Calculated properties

With B3LYP-D4/C-PCM, we obtain for the first intermediate along the aqueous F⁻-mediated breaking of the Si-Si bond in SiF3-SiH2OH (model cluster for silicon) (3 further explicit waters, etchant at 1 mol/L, associative path; at this point: adduct) a Si–Si(leaving group) distance of 2.347 Å.
Calculations on the first intermediate in the aqueous cleavage of the Si-Si bond of SiH(OH)-SiH2 in the ring SiH(OH)(SiH2)5 (a cluster model of amorphous silicon) by HF2⁻ (3 further explicit waters, etchant at 1 mol/L, associative path; at this point: adduct) with B3LYP-D4/C-PCM yield a Si–Si(leaving group) distance of 2.355 Å, a length of the new Si-F bond of 1.920 Å and a ∠(new ligand–central atom–leaving group) of 87 °.
With B3LYP-D4/C-PCM, we obtain for the intermediate in the aqueous oxidation of the Si-Si bond of Si(OH)F-Si on an edge of a ten-atom cage cut from silicon and capped with H, as on a (100) face (a cluster model of silicon) by H2O2 with HF (3 further explicit waters, etchant at 1 mol/L, its parts already together, multistep oxidation; at this point: adduct) a Si–Si(leaving group) distance of 2.352 Å.
Calculations on the second transition state in the aqueous oxidation of the Si-Si bond of SiF-Si at a corner of a ten-atom cage cut from silicon and capped with H, as on a (111) face (a cluster model of silicon) by H2O2 with F⁻ (3 further explicit waters, etchant at 1 mol/L, its parts already together, multistep oxidation; at this point: Si-O forms, Si-Si breaks, O-O breaks and H transfer) with B3LYP-D4/C-PCM yield a Si–Si(leaving group) distance of 2.450 Å and an imaginary-mode frequency νi (magnitude) of 404 cm-1.